Computed values

Task: estimate the revPBE result for In in Im-3m.
Answer: theoretical band gap 0.0 eV
In experiments on In (I4/mmm), the band gap is 0 eV (a metal, no gap).

Task: estimate the PBE+D3(BJ) result for a 2D sheet of PdS4Se2Ta2 in C2/m, #12 (2-layer slab).
Answer: mean nearest-neighbour (NN) spacing 2.440 Å, thickness between the outermost atoms 9.477 Å and mean interlayer distance 5.842 Å

Q: What does DFT-PBEsol give for the yttrium bismuth selenide YBi3Se4 in Pm-3m, #221?
A: The mean atomic volume is 27 Å³/atom.

Task: estimate the DFT-PBEsol result for S_N (site 2 of 3) in scandium aluminum nitride Sc3AlN4 in Pmmm, #47 (+0.75% biaxial strain in the (100) plane (cubic {110}), 1 in 16 substituted).
Answer: a 3.140 Å, unit-cell edge length b 4.450 Å, length of lattice vector c 6.210 Å, ⟨d_NN⟩ (dopant site, 6-fold coordination) 2.364 Å and relative variation of the volume per atom 1.839 %

Q: What does DFT-PBE give for Ge_P in Br2PPb2Rb in P-6m2, #187 (1 in every 4 substituted) (remark: doubtful: the moment doesn't fit the electron count, so bands are partly filled on this k-mesh)?
A: The net spin magnetic moment per cell is 0.558 μB and the highest spin magnetic moment among all atomic sites is 0.071 μB.

Task: estimate the DFT (LDA) result for neutral V_W (site 1 of 2) in tungsten molybdenum nitride WMoN2 in P3m1, #156 (calculated in a cell of 32 atoms).
Answer: average displacement of first-nearest-neighbor atoms away from the defect site 0.031 Å and largest atomic shift in the host crystal 0.179 Å

Task: estimate the DFT-r2SCAN result for the (110) surface plane of Ge2Si2VW in P4/mmm, #123 (d_slab = 9.1 Å).
Answer: D(E) averaged from about 0.2 eV below to about 0.2 eV above E_F 0.751 states/eV per atom

Task: estimate the DFT-PBE result for the (010) surface plane of lead hafnium sulfide PbHfS3 in Pnma, #62 (d_slab = 7.6 Å).
Answer: mean nearest-neighbour (NN) spacing 2.452 Å, geometric slab thickness excluding atomic radii 7.460 Å and minimum nearest-neighbour distance 2.363 Å

Q: What does DFT (LDA) give for In substituting for Zn in MgZnF4 in Cmmm (1 in 4) (remark: doubtful)?
A: The net spin magnetic moment per cell is 0.000 μB and the highest spin magnetic moment among all atomic sites is 0.000 μB.

Q: What does DFT-PBEsol give for the (11-20) surface of GaAlPSb in P3m1 (4.1 Å film)?
A: The theoretical minimum direct energy gap is 1.647 eV.

Q: What does PW91 give for the (11-20) surface plane of Mo-Ir compound MoIr in P-6m2, #187 (d_slab = 6.9 Å) (remark: doubtful: it includes the strain energy of another functional's geometry)?
A: The surface energy is 3.2 J/m^2.

Q: What does SevenNet-0 (machine-learned potential) give for ZnCd5S6 in P31m?
A: The ΔH_f is -0.7 eV/atom.